First-principles data

With HISS, we obtain for a regular O atom near the interface of nitrided SiO2 on the polar faces of 4H-SiC (0.6 Å into the amorphous SiO2 from interface 2, the C face, (000-1), of 4H-SiC against nitrided SiO2, total charge +1, reaction: H in a bond of the channel → H on the interface's O) (remark: one path at one site in one model; not checked against measurements) an activation energy of the forward reaction of 1.44 eV, a backward barrier of 2.48 eV and an energy change of the reaction (products minus reactants) of -1.04 eV.